Simulation summary

1. amorphous In-Ga-Zn oxide (In:Ga:Zn = 4:1:1), O atom (neighbours Ga at 2.04 Å (which has 5 O), In at 2.19 Å (4 O), In at 2.20 Å (4 O), In at 2.21 Å (5 O); 2.54 Å from the defect) at an O vacancy with one H 2.5 Å away (charge -1; as H on metal; the missing O was bonded to 4 In; the metals nearest to the vacant site are In at 1.9 Å, In at 2.0 Å, In at 2.0 Å, In at 2.4 Å and In at 3.7 Å): r²SCAN (remark: not checked against measurements; a learned potential made the glass; the structure isn't a minimum in HSE06; it may ionize in a larger cell; metals trap two of the electrons, and in HSE06 such forms are almost never as stable as charge +1; includes a lasting rearrangement of the glass; without the cell's charged background, about 0.2 eV higher per unit of positive charge; with the core hole its sign may differ) O 1s binding energy shift in the initial-state approximation, relative to the O mean in the pristine film 0.50 eV, O 1s binding energy shift in the initial-state approximation, relative to the same atom without the defect 0.34 eV
2. monoclinic zirconium oxide [P2₁/c, #14], Nᵢ, N↑ − N↓ equivalent to 0 μB at q = +3 and 1 μB at q = +2: HSE (remark: such values missed their lab check) PL band width W(0 K) for electron capture by the +3 state 0.64 eV
3. gaseous InMe2(NEt2), name: (diethylamido)dimethylindium: binary-encounter-Bethe (BEB) theory on G0W0 levels//ωB97X-D3(BJ) (remark: not checked against measurements) total electron-impact ionization cross section Q_ion(50 eV) 24.8 Å², total electron-impact ionization cross section Q_ion(70 eV) 26.1 Å², total electron-impact ionization cross section Q_ion(100 eV) 25.3 Å², total electron-impact ionization cross section Q_ion(200 eV) 20.1 Å², total electron-impact ionization cross section Q_ion(500 eV) 11.9 Å², total electron-impact ionization cross section Q_ion(1000 eV) 7.24 Å²
4. monoclinic HfO2 [P21/c], Ti on Hf's site next to a vacancy of O, in its lowest form at each charge: r²SCAN (remark: not checked against measurements) (+/0) charge transition level above the VBM 3.43 eV, pressure derivative of the (+1/0) level position above the valence-band maximum 6 meV/GPa, pressure coefficient of EC − ε(+1/0) -1 meV/GPa
5. N-decorated O vacancy near the interface of amorphous SiO₂ on amorphous InGaZnO₄, depth in a-InGaZnO₄ = 6.4 Å, relative to interface 1: HSE (remark: one site in one model; one charge is only metastable; the glass itself may hold the carrier; the defect moves or rebonds away from this site; includes a wider rearrangement of the stack; an unsure charge correction; this method missed its lab check) +4/+3 trap level above the valence band edge of amorphous InGaZnO₄ 2.88 eV
6. wurtzite AlN [P63mc], C on N's site next to Zn on Al's site, charge -1, spin 1/2, about C3v symmetry, nucleus: Al with 4 N at 1.86 to 1.90 Å, 4.89 Å from the atom with the most spin, mean of 3 alike: HSE (remark: the isotropic part lacks core polarization) isotropic component of the aluminum-27 hyperfine interaction 4.17 MHz, b(²⁷Al) = (A∥ − A_iso)/2 0.80 MHz
7. single oxygen vacancy flanked by 2 N that substitute for 2 O, near the interface of amorphous Al₂O₃ on amorphous InGaZnO₄, depth in a-Al₂O₃ = 5.1 Å, relative to interface 1: HSE (remark: one site in one model; the defect moves or rebonds away from this site) integrated spin density in charge state +5 1 Bohr magnetons, highest Hirshfeld atomic spin density, on N, q = +5 0.53 Bohr magnetons
8. β-phase Si₃N₄ (0001) surface with areal densities of 6.0 NH₂/nm² and 6.0 NH/nm², band of the Si-N stretch of NH2 bonded to Si (2 modes per cell) at the reacting site after the step N-H* + Si(nPr)(OMe)3 → N-Si(nPr)(OMe)2* + MeOH, simulation cell of 1.5 nm²: rev-vdW-DF2 (remark: the product may have lower forms) mean length of the bonds involved in the stretch 1.738 Å
9. interfacial diffusion of Ti at the Mo(110)/TaN(0001) coincidence interface with Ta-terminated WC-type TaN, commensurate 15:14 interface supercell, rotated 0.4°, TaN strained 1.4%/-0.7%: GGA-PBEsol (remark: the same calculation in r2SCAN missed its lab check; an idealized interface) Ea along [1̄11], with any defect formation energy included 4.74 eV, Ea along [11̄2], with any defect formation energy included 4.39 eV, change in diffusion activation energy from bulk to boundary (direction of lowest activation energy) 0.01 eV, segregation-corrected activation energy difference, Qgb + E_seg − Q_bulk (easiest direction) 0.12 eV
10. zircon-type hafnium(IV) silicate, Al(Si)–Ti(Hf) pair, charge +1, spin 1, about C1 symmetry, nucleus: Ti with 8 O at 1.94 to 2.35 Å, part of the defect, 4.49 Å from the atom with the most spin: PBEsol on HSE06 geometries (remark: not checked against measurements; the sign means little, as η is near 1) quadrupole coupling constant eQV_zz/h for titanium-47 -39.6 MHz
11. atomic N adsorbed on Sc/Si-terminated ScSi(010) (axes c < a < b): rev-vdW-DF2 (remark: this method missed its lab check; a site beneath the surface is lower) formation energy w.r.t. NH₃(g) + H₂(g) -0.11 eV
12. reaction AlH(hfac)* → Al(hfac)* + H* on Al/Cu-terminated η2-CuAl(001) (axes b < c < a), hfac: hexafluoroacetylacetonate: r2SCAN+rVV10//rev-vdW-DF2 (remark: the same calculation in rev-vdW-DF2 missed its lab check) activation barrier relative to the adsorbed reactant 1.18 eV
13. cubic boron monoarsenide, v(As), N↑ − N↓ equivalent to 1 μB at q = 0 and 0 μB at q = -1: HSE (remark: the same atoms are lower as another defect; the spin is unsure; may be a broken-symmetry spin state; such values missed their lab check) lattice relaxation energy in charge state 0, starting from the relaxed structure of charge state -1 0.06 eV, S (q = 0, from the q = -1 geometry) 2.3, effective harmonic phonon energy of the q = 0 potential energy curve in the 0/-1 configuration coordinate diagram 27 meV, lattice relaxation energy in charge state -1, starting from the relaxed structure of charge state 0 0.06 eV, S (q = -1, from the q = 0 geometry) 2.2, effective harmonic phonon energy of the q = -1 potential energy curve in the 0/-1 configuration coordinate diagram 27 meV
14. amorphous In-Ga-Zn oxide (In:Ga:Zn = 10:1:1), In atom (bonded to 5 O at 2.06 to 2.19 Å), defect-free, quenched sample 7: LAK on r2SCAN geometries (remark: such values missed their lab check, which had only other elements; a learned potential made the glass) C_Q(¹¹⁵In) 175 MHz
15. amorphous In-Ga mixed oxide with a molar In-to-Ga ratio of 2:1, In atom (with a share of the trapped electrons; neighbours O at 2.17, 2.19, 2.24 and 2.30 Å; nearest metal In at 2.86 Å; 5.88 Å from the defect) at interstitial H (charge -1; as a hydroxyl; nearest metals In at 2.6 Å, In at 2.6 Å, In at 2.8 Å, In at 2.9 Å and In at 3.3 Å): r²SCAN (remark: not checked against measurements; a learned potential made the glass; metals trap two of the electrons, and in HSE06 such forms are almost never as stable as charge +1; without the cell's charged background, about 0.2 eV higher per unit of positive charge; with the core hole its sign may differ) In 1s binding energy shift in the initial-state approximation, relative to the In mean in the pristine film 0.21 eV, In 1s binding energy shift in the initial-state approximation, relative to the same atom without the defect 0.07 eV
16. amorphous Ga-Zn mixed oxide with a molar Ga-to-Zn ratio of 2:1, O atom (bonded to 3 Ga; 3.38 Å from the defect) at interstitial H (charge +1; as a hydroxyl; nearest metals Zn at 2.3 Å, Ga at 2.4 Å, Zn at 2.8 Å, Ga at 3.0 Å and Ga at 3.1 Å): r²SCAN (remark: such values missed their lab check; a learned potential made the glass) NQCC C_Q for ¹⁷O 6.38 MHz, η (EFG) 0.21
17. amorphous In-Ga-Zn oxide (In:Ga:Zn = 3:2:1), In atom (bonded to 5 O; 2.78 Å from the defect) at interstitial H (charge -1; as H on metal; nearest metals Ga at 1.6 Å, In at 2.3 Å, Zn at 2.7 Å, In at 2.8 Å and In at 3.3 Å): r²SCAN (remark: not checked against measurements; a learned potential made the glass; usually not the lowest form at this charge; without the cell's charged background, about 0.2 eV higher per unit of positive charge; with the core hole its sign may differ) In 1s binding energy shift in the initial-state approximation, relative to the In mean in the pristine film -0.06 eV, In 1s binding energy shift in the initial-state approximation, relative to the same atom without the defect -0.01 eV
18. wurtzite gallium mononitride [P6₃mc, #186], Ca(Ga)–S(N) pair, charge +1, spin 1/2, about Cs symmetry, nucleus: Ga with 4 N at 1.90 to 2.02 Å, 2.02 Å from the atom with the most spin: HSE CQ(⁶⁹Ga) 33.4 MHz, quadrupole asymmetry parameter 0.66, integrated spin magnetization in the atom's Voronoi volume -0.005 electrons, site-projected net spin of s character (PAW sphere) -0.004 electrons, integrated p spin density inside the atomic PAW sphere -0.010 electrons, d-projected spin magnetization within the atom's PAW sphere 0.007 electrons
19. zinc-blende carborundum, Ga(Si), 3C polytype, charge 0, spin 1/2, about C3v symmetry, nucleus: Si with 4 C at 1.86 to 1.90 Å, 1.86 Å from the atom with the most spin, mean of 3 alike: HSE (remark: the isotropic part lacks core polarization) weakest principal silicon-29 hyperfine coupling 20.3 MHz, median-magnitude eigenvalue of A(²⁹Si) 22.2 MHz, ²⁹Si HF tensor principal value Aii (largest in magnitude) 23.3 MHz
20. HfZrO4 [Pc], W on Hf's site next to interstitial H, polar orthorhombic phase, Hf and Zr in alternate (001) planes, charge +1, spin 1, about C1 symmetry, nucleus: Zr with 7 O at 2.03 to 2.27 Å, 3.37 Å from the atom with the most spin: PBEsol on HSE06 geometries (remark: hardly checked against measurements for such a metal; the isotropic part is numerically unsure by about 3 MHz; the isotropic part lacks core polarization) ⁹¹Zr isotropic hyperfine coupling constant -9.46 MHz
21. gas-phase ion-pair formation e⁻ + BMe2(CH2SiMe3) → BMe2⁺ + CH2SiMe3⁻ + e⁻: B2GP-PLYP-D3(BJ)//ωB97X-D3(BJ) (remark: not checked against measurements) thermochemical reaction threshold ΔE(0 K) 9.64 eV
22. O vacancy close to the Si(001)/SiO₂ interface, 0.1 Å into the Si from interface 1, total charge +1, reaction: Si-H-Si → Si-Si + H on a nearby anion: r²SCAN (remark: one path at one site in one model; more than one step, with one saddle converged; the products have a lower arrangement; not checked against measurements) reverse activation energy 0.63 eV
23. GaAs (F-43m) with Y on 1.56% of the Ga sites (3.4×10²⁰ cm⁻³), periodic array of neutral dopants, at the undoped r2SCAN lattice, no spin-orbit coupling: TASK on r2SCAN geometries (remark: the same calculation in HSE06 missed its lab check) theoretical doping-induced band gap change between the host-like band edges 0.040 eV
24. amorphous Ga-Zn mixed oxide with a molar Ga-to-Zn ratio of 5:1, O atom (of a hydroxyl; neighbours Ga at 1.90 Å (which has 4 O), Zn at 1.97 Å (4 O); H at 1.032 Å; 1.03 Å from the defect) at interstitial H (charge +1; as a hydroxyl; nearest metals Ga at 2.3 Å, Zn at 2.3 Å, Ga at 2.7 Å, Ga at 3.0 Å and Ga at 3.6 Å), broadened by 1 eV, energy scale aligned to the experimental peak of ZnO: r2SCAN with a full core hole (remark: not checked against measurements; a learned potential made the glass) peak absorption cross section at the oxygen K edge (1st peak out of 3) 1.06 Mb, σ_abs at O K-edge peak 2 of 3 0.98 Mb, O K-edge XANES peak cross-section (peak 3 of 3) 0.51 Mb